| formula | case | method | remark | result |
|---|---|---|---|---|
| added fluorine atom in amorphous W36Si14N50 | in one cell, at the highest saddle of the easiest endless path, with nearby atoms W 2.11, N 2.20, N 2.25, W 2.29, N 2.30, W 2.48 Å away, without zero-point energy | PBEsol on rescaled r2SCAN geometries | not checked against measurements; an unconverged hop may be higher; for H in metallic glasses such barriers are mostly above the measured ones; a learned potential made the glass | permeability activation energy E_Φ per atom referenced to F2(g) -0.45 eV |
| added chlorine atom in amorphous Ir45Ta55 | in one cell, at the highest saddle of the easiest endless path, with nearby atoms Ta 2.33, Ta 2.36, Ta 2.38, Ta 2.46, Ir 2.51 Å away, without zero-point energy | PBEsol on rescaled r2SCAN geometries | not checked against measurements; an unconverged hop may be higher; for H in metallic glasses such barriers are mostly above the measured ones; a learned potential made the glass | permeability activation energy E_Φ per atom referenced to Cl2(g) 3.58 eV |
| added boron atom in amorphous Ta4N5 | in one cell, at the highest saddle of the easiest endless path, with nearby atoms N 1.43, Ta 2.16, Ta 2.28, Ta 2.52, Ta 2.64 Å away, without zero-point energy | r²SCAN | not checked against measurements; for H in metallic glasses such barriers are mostly above the measured ones; a learned potential made the glass | permeation activation energy of boron per atom, relative to α-rhombohedral B 2.63 eV; E_a for diffusion 3.20 eV |
| added boron atom in amorphous Ti60Ni40 | in one cell, at the highest saddle of the easiest endless path, with nearby atoms Ni 1.90, Ni 1.92, Ti 2.19, Ti 2.31, Ti 2.40, Ti 2.41 Å away, without zero-point energy | RPBE on rescaled r2SCAN geometries | not checked against measurements; a learned potential made the glass | permeation activation energy of boron per atom, relative to α-rhombohedral B 0.38 eV |
| added oxygen atom in amorphous W50Si20N30 | in one cell, at the highest saddle of the easiest endless path, with nearby atoms Si 1.69, Si 1.99, W 2.04, W 2.46 Å away, without zero-point energy | r²SCAN | not checked against measurements; for H in metallic glasses such barriers are mostly above the measured ones; a learned potential made the glass | activation energy for permeation per atom relative to triplet O2 gas -0.33 eV; E_a for diffusion 2.61 eV |
| an extra C atom in amorphous Ru37Ta37N26 | mean over cells, without zero-point energy | PBEsol on rescaled r2SCAN geometries | not checked against measurements; an unconverged hop may be higher; a cell of the glass isn't fully settled; the settled glass's own saddles weren't calculated, which makes the barrier unsure; for H in metallic glasses such barriers are mostly above the measured ones; a learned potential made the glass | activation energy for permeation per atom, referenced to carbon in diamond 1.61 eV; E_a for diffusion 2.06 eV |
| added chlorine atom in amorphous W64B20N16 | in one cell, at the highest saddle of the easiest endless path, with nearby atoms W 2.22, W 2.27, W 2.31, W 2.44, N 2.53, N 2.55, W 2.57 Å away, without zero-point energy | PBEsol on rescaled r2SCAN geometries | not checked against measurements; an unconverged hop may be higher; for H in metallic glasses such barriers are mostly above the measured ones; a learned potential made the glass | permeability activation energy E_Φ per atom referenced to Cl2(g) 5.31 eV |
| added chlorine atom in amorphous Ta50Si20N30 | in one cell, at the highest saddle of the easiest endless path, with nearby atoms Ta 2.50, Si 2.54, Ta 2.54, N 2.56, Si 2.60, Ta 2.62, N 2.65 Å away, without zero-point energy | PBEsol on rescaled r2SCAN geometries | not checked against measurements; the chain of hops may not join up in DFT; for H in metallic glasses such barriers are mostly above the measured ones; a learned potential made the glass | permeability activation energy E_Φ per atom referenced to Cl2(g) 2.82 eV |
| added oxygen atom in amorphous Hf41Si11N48 | single configuration, highest saddle point along the easiest infinite (percolating) pathway, Si/Hf/Hf neighbours at 1.90/2.02/2.15 Å, no zero-point correction | r²SCAN | not checked against measurements; the glass itself settled at a saddle, which makes this unsure; for H in metallic glasses such barriers are mostly above the measured ones; a learned potential made the glass | activation energy for permeation per atom relative to triplet O2 gas -2.62 eV |
| added carbon atom in amorphous Ru70Ta30 | averaged over cells, excluding ZPE | PBEsol on rescaled r2SCAN geometries | not checked against measurements; for H in metallic glasses such barriers are mostly above the measured ones; a learned potential made the glass | activation energy for permeation per atom, referenced to carbon in diamond 1.03 eV; E_a for diffusion 1.29 eV |
| added fluorine atom in amorphous Ru70Ta30 | in one cell, at the highest saddle of the easiest endless path, with nearby atoms Ru 2.06, Ta 2.07, Ru 2.17, Ta 2.61 Å away, without zero-point energy | RPBE on rescaled r2SCAN geometries | not checked against measurements; an unconverged hop may be higher; for H in metallic glasses such barriers are mostly above the measured ones; a learned potential made the glass | permeability activation energy E_Φ per atom referenced to F2(g) 0.16 eV; E_a for diffusion 1.66 eV |
| added helium atom in amorphous TiN | in one cell, at the highest saddle of the easiest endless path, with nearby atoms Ti 1.86, Ti 1.91, Ti 2.22, Ti 2.27 Å away, without zero-point energy | RPBE on rescaled r2SCAN geometries | not checked against measurements; for H in metallic glasses such barriers are mostly above the measured ones; a learned potential made the glass | activation energy of permeability per atom relative to He gas 3.36 eV; E_a for diffusion 2.04 eV |
| added chlorine atom in amorphous Ta50C25N25 | in one cell, at the highest saddle of the easiest endless path, with nearby atoms Ta 2.44, Ta 2.48, C 2.49, Ta 2.51, Ta 2.62, N 2.70, C 2.76, N 2.77, C 2.79, Ta 2.83, Ta 3.00 Å away, without zero-point energy | r²SCAN | not checked against measurements; for H in metallic glasses such barriers are mostly above the measured ones; a learned potential made the glass | permeability activation energy E_Φ per atom referenced to Cl2(g) 4.29 eV |
| added fluorine atom in amorphous W2C | saddle point that sets the percolation threshold energy in one cell, nearby W at 2.05, 2.05 and 2.06 Å, not ZPE-corrected | PBEsol on rescaled r2SCAN geometries | not checked against measurements; an unconverged hop may be higher; for H in metallic glasses such barriers are mostly above the measured ones; a learned potential made the glass | permeability activation energy E_Φ per atom referenced to F2(g) 1.04 eV |